DFT results

- In<sub>3</sub>Ir<sub>2</sub>Sr (space group Cmcm): r2SCAN density of states at the Fermi level with spin-orbit coupling 0.47 per eV per atom
- SnGa<sub>5</sub>Ag (space group P4/mmm): r2SCAN density of states at the Fermi level with spin-orbit coupling 0.42 per eV per atom
- SnZnNi<sub>2</sub> (space group Fm-3m): r2SCAN density of states at the Fermi level with spin-orbit coupling 0.42 per eV per atom
- La<sub>6</sub>AsTe<sub>5</sub> (space group C2/m): r2SCAN+rVV10 density of states at the Fermi level with spin-orbit coupling 0.55 per eV per atom
- IrRh<sub>2</sub>Cr (space group Ama2): r2SCAN density of states at the Fermi level with spin-orbit coupling 0.94 per eV per atom, spin-orbit-corrected cohesive energy E<sub>coh</sub> 5.26 eV atom⁻¹
- BiPt<sub>2</sub>BaSb (space group P2<sub>1</sub>/m): r2SCAN+rVV10 density of states at the Fermi level with spin-orbit coupling 0.53 per eV per atom
- Sn<sub>3</sub>Ga<sub>3</sub>La<sub>2</sub> (space group Pmmm): r2SCAN density of states at the Fermi level with spin-orbit coupling 0.45 per eV per atom
- NiRh2Pt (space group P4/mmm): r2SCAN density of states at the Fermi level with spin-orbit coupling 1.01 per eV per atom, spin-orbit-corrected cohesive energy E<sub>coh</sub> 5.09 eV atom⁻¹
- CuAuTe4 (space group P2/c): r2SCAN+rVV10 density of states at the Fermi level with spin-orbit coupling 0.07 per eV per atom
- La2Co3IrAs4 (space group P-4m2): r2SCAN density of states at the Fermi level with spin-orbit coupling 0.48 per eV per atom
- La2Mg4RhIr (space group Amm2): r2SCAN density of states at the Fermi level with spin-orbit coupling 0.66 per eV per atom, spin-orbit-corrected cohesive energy E<sub>coh</sub> 3.75 eV atom⁻¹
- Ba2IrPtN (space group P4/mmm): r2SCAN+rVV10 density of states at the Fermi level with spin-orbit coupling 0.22 per eV per atom
- Zr<sub>2</sub>HfScN<sub>4</sub> (space group P2/m): r2SCAN density of states at the Fermi level with spin-orbit coupling 0.28 per eV per atom, spin-orbit-corrected cohesive energy E<sub>coh</sub> 7.07 eV atom⁻¹
- TaMnRu2 (space group P4/mmm): r2SCAN density of states at the Fermi level with spin-orbit coupling 0.44 per eV per atom, spin-orbit-corrected cohesive energy E<sub>coh</sub> 6.12 eV atom⁻¹
- Au<sub>6</sub>RhMg<sub>5</sub> (space group Immm): r2SCAN density of states at the Fermi level with spin-orbit coupling 0.34 per eV per atom
- MoW<sub>2</sub>B (space group Cmcm): r2SCAN density of states at the Fermi level with spin-orbit coupling 0.51 per eV per atom
- Hf2NbRh5 (space group Pbam): r2SCAN density of states at the Fermi level with spin-orbit coupling 0.39 per eV per atom, spin-orbit-corrected cohesive energy E<sub>coh</sub> 6.40 eV atom⁻¹
- Fe2PtO (space group C2): r2SCAN density of states at the Fermi level with spin-orbit coupling 0.31 per eV per atom, spin-orbit-corrected cohesive energy E<sub>coh</sub> 4.80 eV atom⁻¹
- La8CoRuPt2 (space group P2/m): r2SCAN density of states at the Fermi level with spin-orbit coupling 0.78 per eV per atom, spin-orbit-corrected cohesive energy E<sub>coh</sub> 4.79 eV atom⁻¹
- Co2ZrSn (space group P63/mmc): r2SCAN density of states at the Fermi level with spin-orbit coupling 0.48 per eV per atom
- MgPt4Cu3 (space group Pmma): r2SCAN density of states at the Fermi level with spin-orbit coupling 0.44 per eV per atom, spin-orbit-corrected cohesive energy E<sub>coh</sub> 4.56 eV atom⁻¹
- Zn<sub>3</sub>AuCu<sub>4</sub> (space group Pmma): r2SCAN density of states at the Fermi level with spin-orbit coupling 0.27 per eV per atom
- PtRhMg<sub>4</sub>La<sub>2</sub> (space group Amm2): r2SCAN density of states at the Fermi level with spin-orbit coupling 0.59 per eV per atom, spin-orbit-corrected cohesive energy E<sub>coh</sub> 3.73 eV atom⁻¹
- AuFr<sub>3</sub>Po (space group P6<sub>3</sub>/m): r2SCAN+rVV10 density of states at the Fermi level with spin-orbit coupling 0.14 per eV per atom
- Au<sub>5</sub>Ag<sub>4</sub>Cu (space group P4/mmm): r2SCAN density of states at the Fermi level with spin-orbit coupling 0.26 per eV per atom
- Sn2Te3 (space group Pnma): r2SCAN+rVV10 density of states at the Fermi level with spin-orbit coupling 0.10 per eV per atom
- Ni2Rh5Pt2 (space group C2/m): r2SCAN density of states at the Fermi level with spin-orbit coupling 1.12 per eV per atom, spin-orbit-corrected cohesive energy E<sub>coh</sub> 5.10 eV atom⁻¹
- Ru<sub>2</sub>Ac<sub>3</sub>LiO<sub>9</sub> (space group P-3m1): r2SCAN density of states at the Fermi level with spin-orbit coupling 0.17 per eV per atom
- Ti4Nb2Sn3C3 (space group C2/c): r2SCAN density of states at the Fermi level with spin-orbit coupling 0.49 per eV per atom
- Ba2CaPd3Sb4 (space group P-4m2): r2SCAN+rVV10 density of states at the Fermi level with spin-orbit coupling 0.42 per eV per atom
- Sn<sub>4</sub>Ag<sub>3</sub>ScSr<sub>2</sub> (space group P-4m2): r2SCAN density of states at the Fermi level with spin-orbit coupling 0.34 per eV per atom
- Al<sub>6</sub>Ga<sub>2</sub>Hf (space group C2/m): r2SCAN density of states at the Fermi level with spin-orbit coupling 0.35 per eV per atom